Formula; Symmetry; Method; Remark; net spin moment [μ_B/atom]; lab value
Rb₂AlH₄F; P4/mmm; r²SCAN; -; 0.0; -
SrAuO₂; C2/m; HSE; -; 0.0; -
Zr₂₁S₈; I4/m; r²SCAN; -; 0.0; -
Ag₂Ga₂Te₃S; C2; r²SCAN; -; 0.0; -
Zn2AlO2N; Cmc21; r²SCAN; -; 0.0; -
CaMg₂P₂; P3̄m1; r²SCAN; -; 0.0; -
orthorhombic perovskite LaYO₃; -; HSE; -; 0.0; -
Heusler Co₂VAl; -; r²SCAN; -; 0.5; saturation moment per atom = 0.412 μB (L2_1/B2, partial B2 disorder)
ScFe₈In₄; I4/mmm; r²SCAN; -; 1.6; -
CaV₃O₈; C2/m; r2SCAN+U; the magnetic order is undecided; 0.1; -
Mg₄Rh₃Ag; R3̄m; r²SCAN; -; 0.0; -
In₂AlSb₃; I4̄m2; r2SCAN+rVV10; -; 0.0; -
Cd₄ZnO₅; R3m; HSE; -; 0.0; -
perovskite CaFeO₃; Pnma; r²SCAN; the magnetic order is undecided; 0.0; -
Hg2BeTe3; Cmc21; r2SCAN+rVV10; -; 0.0; -
Li₃Fe(BO₃)₂; P2₁/c; r2SCAN+U; -; 0.0; -
Li4InF7; F-43m; r²SCAN; -; 0.0; -
Ba3Al3N5; P-1; r2SCAN+rVV10; -; 0.0; -
BaRh₃Sn₂; P6/mmm; r²SCAN; -; 0.0; -
Cu₂GeTeSe₂; Imm2; r²SCAN; -; 0.0; -
Mn₂Rh; I4/mmm; r²SCAN; -; 0.0; -
ScCl3; C2/m; r2SCAN+rVV10; -; 0.0; -
Rh7Pt; Fm-3m; r²SCAN; -; 0.0; -
SrLa2Al2O7; Cmmm; r2SCAN+rVV10; -; 0.0; -
K2MgF4; I4/mmm; r²SCAN; -; 0.0; -
Pd₃Te₈; R3̄m; r²SCAN; -; 0.0; -
YAlCO; R-3m; r²SCAN; -; 0.0; -
FeO; C2/m; HSE; -; 0.0; -
Pt₂Si₃; P6₃/mmc; GGA-PBEsol; -; 0.0; -
BaMgO₂; P3₁21; r²SCAN; -; 0.0; -
BaMnF₅; P2₁2₁2₁; r2SCAN+U; the magnetic order is undecided; 0.6; -
DyScSb; P4/nmm; r²SCAN; "4f moments left out; the magnetic order is undecided"; 0.1; -